First-principles data

O2 on the rhodium (111) surface at an oxygen coverage of 3/8 monolayer (oxygen placed next to the pair) was studied in BEEF-vdW (VASP, free layers: 2, k points: 12, layers: 4), where its E_act (O2 diss.) equals 0.34 eV, its reaction energy for dissociative O2 adsorption equals -1.79 eV and its work function prior to adsorption of O2 equals 6.29 eV.
O2 on Ru(0001) precovered with 1/4 ML O was studied in the mean of r²SCAN and BEEF-vdW, where its E_act (O2 diss.) equals 0.00 eV, its reaction energy for dissociative O2 adsorption equals -4.30 eV and its work function prior to adsorption of O2 equals 5.36 eV.
Within HSE06 (VASP), O2 on O-precovered Mo(110) (θO = 3/8 ML, O away from the pair) is found to have an E_act (O2 diss.) of 0.12 eV, a reaction energy for dissociative O2 adsorption of -6.69 eV and a work function prior to adsorption of O2 of 5.12 eV.
O2 on 1 ML Pd/Pt(111) (clean surface) was studied in BEEF-vdW (VASP, free layers: 2, k points: 12, layers: 4), where its E_act (O2 diss.) equals 0.16 eV, its reaction energy for dissociative O2 adsorption equals -1.86 eV and its work function prior to adsorption of O2 equals 5.33 eV.
Within the mean of r²SCAN and BEEF-vdW, O2 on an O-precovered Ru monolayer on Pt(111) (1/2 ML O) is found to have an E_act (O2 diss.) of 0.00 eV, a reaction energy for dissociative O2 adsorption of -4.34 eV and a work function prior to adsorption of O2 of 5.98 eV.
O2 on an O-precovered Rh monolayer on Ir(111) (1/2 ML O) was studied in r²SCAN (VASP), where its E_act (O2 diss.) equals 0.05 eV, its reaction energy for dissociative O2 adsorption equals -2.14 eV and its work function prior to adsorption of O2 equals 6.30 eV.
O2 on the clean (0001) surface of rhenium was studied in the mean of r²SCAN and BEEF-vdW, where its E_act (O2 diss.) equals 0.00 eV, its reaction energy for dissociative O2 adsorption equals -6.89 eV and its work function prior to adsorption of O2 equals 5.13 eV.